Calculated properties

- Ag2S (Cmcm, #63): GGA-PBEsol distance from silver to the furthest atom in its first coordination sphere 2.638 Å
- In3AlN4 (Pm, #6), ε = +2% along [100], all other strain components zero: DFT-LDA (remark: doubtful: the gap is so narrow that the bands may be inverted) direction-averaged hole mass mh (harmonic mean) 0.126 m_0